Simulation summary

Calculations on hafnium-doped wurtzite GaN (6.25% of the cation sites) with 2.08% compensating cation vacancies (zero stress, single Ga44Hf3N48 SQS, lowest-energy unconstrained switching path found, 48 f.u. reversed) with r2SCAN+rVV10 (remark: not checked against measurements) yield a switching barrier of 105.5 meV per formula unit.